Simulation summary

compound & symmetry & functional & result \\
\hline
Hf2Co3NiSi4 & P-4m2, no. 115 & PET-OMat-S (machine-learned potential) & lowest Γ-point phonon frequency excluding acoustic modes (imaginary reported as negative) 87.77 cm^-1 \\
KSbF4 & C2, no. 5 & DFT-HSE06 & calculated band gap 5.68 eV \\
Sn & R-3m, no. 166 & BEEF-vdW & DOS within ~0.2 eV of E_F 0.577 states/eV per atom; average Fermi velocity 11.86 10⁵ m/s \\
CuAlTe2 & Pmn21, no. 31 & DFT-HSE06 & energy relative to the ordered I-42d structure 71.63 meV per atom \\